First-principles data

Q: What does LAK on r²SCAN geometries give for an O atom (of a hydroxyl; neighbours Ga at 1.92 Å (which has 5 O), Zn at 2.04 Å (5 O); H at 0.963 Å; 0.96 Å from the defect) at interstitial H (charge -1; as a hydroxyl; nearest metals Zn at 2.5 Å, Ga at 2.5 Å, Ga at 2.5 Å, Ga at 2.6 Å and Ga at 2.8 Å) in amorphous gallium-zinc oxide (5:1 Ga:Zn) (remark: such values missed their lab check; a learned potential made the glass; metals trap two of the electrons; includes a lasting rearrangement of the glass)?
A: The ¹⁷O quadrupole coupling C_Q (eQV_zz/h) is -7.59 MHz and the quadrupole asymmetry parameter η is 0.76.

Task: estimate the optB88-vdW//rev-vdW-DF2 result for the reaction MoH2Cp2* → MoH2(cyclo[CCHCHCHCH])(Cp)* + H* on Mo(321) precovered with 1.8 (Cp) per nm² (A = 1.67 nm²) (remark: the same calculation in rev-vdW-DF2 missed its lab check on clean surfaces' barriers; any barrier to entering the layer is left out).
Answer: transition-state energy relative to the gas-phase reactant -2.42 eV

Task: estimate the rev-vdW-DF2//r²SCAN+rVV10 result for the removal of one surface atom as AuCl3(g) on Au(111) surface carrying 6.9 adsorbed chlorine atoms per nm², with no termination before adsorption (cell area 0.87 nm²) (remark: not checked against measurements; a rebuilt layer, which a real surface needn't reach; an upper bound).
Answer: removal energy at the easiest site found, with any ligands taken from the surface 3.21 eV

Task: estimate the rev-vdW-DF2 result for CO adsorbed on the Si/Ti termination of Ti₅Si₃(0001) (remark: the program warned about an electronic state).
Answer: d_min(C–Ti), adsorbate C to surface Ti 1.92 angstrom, d_min(O–Ti), adsorbate O to surface Ti 2.21 angstrom and internal C-O bond length of the adsorbate 1.29 angstrom